Zr6InAl in Pm-3 / DFT (r2SCAN) / EFG Vzz (Zr) 11.2 ×10²¹ V/m² / EFG asymmetry parameter η at the Zr site 0.07 / absolute value of eQV_zz/h at the zirconium nucleus 47.7 MHz / highest Zr NQR frequency 14.3 MHz / EFG Vzz (In) 0.00 ×10²¹ V/m² / EFG Vzz (Al) 0.00 ×10²¹ V/m²
C16H20O3S in Cc / r2SCAN+rVV10 / EFG Vzz (S) -2.71 ×10²¹ V/m² / EFG asymmetry parameter η at the S site 0.75 / absolute value of eQV_zz/h at the sulfur nucleus 4.55 MHz / highest S NQR frequency 2.48 MHz
InSn5 in P-1 / DFT (r2SCAN) / EFG Vzz (In) -5.81 ×10²¹ V/m² / EFG asymmetry parameter η at the In site 0.24 / absolute value of eQV_zz/h at the indium nucleus 109 MHz / highest In NQR frequency 18.0 MHz
CeNCl in R-3m / r2SCAN+rVV10 / EFG Vzz (Ce) 1.85 ×10²¹ V/m² / EFG asymmetry parameter η at the Ce site 0.00 / EFG Vzz (N) -0.50 ×10²¹ V/m² / EFG asymmetry parameter η at the N site 0.00 / absolute value of eQV_zz/h at the nitrogen nucleus 0.245 MHz / highest N NQR frequency 0.184 MHz